DFT results

crystal  method  remark  density ρ [g/cc]  elastic modulus (E) [GPa]  ⟨CN_cation⟩  average bond distance [angstrom]  E_form [eV atom⁻¹]
amorphous Si93La7 oxynitride with 69% N  r²SCAN+rVV10  a learned potential made the glass  3.221  188  4.23  1.827  -1.65
melt-quenched amorphous La₀.₄₉Ti₀.₄₅Ta₀.₀₆O₁.₇₈₅  r²SCAN+rVV10  a learned potential made the glass  5.572  99.6  6.48  2.264  -3.58
melt-quenched amorphous Si₀.₆₂Al₀.₂₆Li₀.₁₂O₁.₆₉  r²SCAN+rVV10  a learned potential made the glass  2.421  74.8  4.05  1.707  -2.97
melt-quenched amorphous Sc₀.₄₄La₀.₃₁Zr₀.₁₉Al₀.₀₆O₁.₅₉₅  r²SCAN+rVV10  a learned potential made the glass  5.033  108  6.09  2.227  -3.72